Computed values

At the LDA on r²SCAN+rVV10 geometries level, a freestanding (001)-oriented film of TiO$_2$ in the α-PbO$_2$ structure (Pbcn, 5 cation layers thick) (indexed with a = 4.5 Å, b = 5.5 Å, c = 4.9 Å, no adsorbates) (remark: not checked against measurements; these methods wrongly put other TiO2 phases below rutile) shows an excess energy over the rutile-type (P42/mnm) bulk crystal of 429.9 meV per cation and an E$_{rel}$ of the parent bulk (ref. bulk rutile, P42/mnm) of -28.2 meV per cation.